Simulation summary

We ran HSE06 ΔSCF on r2SCAN+rVV10 geometries on a surface Hf atom (bonded to 6 O, and to Cl of the adsorbate; 1.2 Å below the adsorbate-free surface's top heavy atom) beside intact adsorbed TaCl5 on bare monoclinic-phase HfO2 (001) substrate (surface coverage 0.95 nm⁻²) (remark: its lab check passed, but had no case like this; the surface is metastable, as it has a lower form; its calibration, in a metal, may not carry over; at best metastable, as a reacted form is lower; less sure for a transition metal in a compound) and found that its Hf 4f7/2 binding energy (referenced to the vacuum level of the adsorbate-free surface, calibrated to one measured line) is 22.43 eV.
When an O atom (bonded to 4 Zn; 3.72 Å from the defect) at an O vacancy (charge 0; the missing O was bonded to 1 Ga and 2 Zn; nearest metals Ga at 1.5 Å, Zn at 1.5 Å, Zn at 2.2 Å, Zn at 3.2 Å and Zn at 3.6 Å) in amorphous Ga-Zn oxide (Ga:Zn = 1:5) is calculated with r2SCAN meta-GGA (remark: not checked against measurements; a learned potential made the glass; with the core hole its sign may differ), the initial-state O 1s core-level binding energy shift relative to the O average in the defect-free film is -0.08 eV and the O 1s binding energy shift without final-state effects, relative to the same atom in the absence of the defect is -0.03 eV.